Computed values

| Compound | Theory | Ta–N distance in the transition state, breaking bond [angstrom] | ν_imag of the transition state (magnitude, slab frozen) [cm⁻¹] | net atomic Bader charges summed over the adsorbate in the transition state [e] | Zero-point energy contribution to the forward activation barrier [eV] |
|---|---|---|---|---|---|
| N loss from TaNF₃* to give TaF₃* and N* on N-terminated ε-TaN(10-11) | rev-vdW-DF2 | 4.91 | 273 | -0.88 | -0.03 |